First-principles data

AM05+SOC run on intermetallic NbZn2 (space group P6/mmm) finished: DOS within ~0.2 eV of E_F = 0.376 states/eV per atom, mean magnitude of the group velocity on the Fermi surface = 3.720 10⁵ m/s
DFT (LDA) run on VTa3Nb2C3 (vanadium tantalum niobium carbide) (space group P3m1) finished: formation enthalpy = -0.6 eV/atom
DFT (LDA) run on CaTiTeO6 (space group P312) finished: average ε_∞ = 4.245, polarization-averaged long-wavelength refractive index = 2.060, extraordinary minus ordinary refractive index = -0.362
PET-OMat-S (machine-learned potential) run on Na2Be2PAs (space group P-6m2) finished: mean atomic volume = 18 Å³ per atom
r2SCAN+D3(BJ)-ATM run on NiAs-type magnesium telluride, +4.5% shear, axes [1-100] and [11-20] finished: ε(0) = 18 [measured: unstrained MgTe (β, wurtzite, P63mc): static permittivity 6.1]
DFT (r2SCAN) run on rhombohedral potassium niobate (space group R3m), uniaxially strained by -0.75% along [1-100] finished: cell parameter along the c axis = 6.987 Å, mass density = 4.599 g/cc, average nearest-neighbor distance ⟨d_NN⟩ = 2.065 Å, minimum distance from Nb to its nearest neighbors = 1.874 Å, longest Nb–neighbour distance in the first coordination sphere = 2.183 Å, mean transverse normal strain = 0.338 % [measured: unstrained KNbO3 (Amm2): density 4630 kg/m³ (single crystal)]
DFT (r2SCAN) run on CdZnSeTe (space group R3m), +1.6% (10-10) biaxial strain finished: energy difference ΔE with respect to the unstrained lattice = 3.476 meV atom⁻¹, ⟨σ_∥⟩ (tension positive) = 1.320 GPa
DFT (PBEsol) run on ZnZrF6 (space group R-3) finished: a = 5.678 Å, cell parameter along the c axis = 13.95 Å, mass density = 3.463 g/cc, average nearest-neighbor distance ⟨d_NN⟩ = 2.008 Å, minimum distance from Zr to its nearest neighbors = 2.007 Å, longest Zr–neighbour distance in the first coordination sphere = 2.007 Å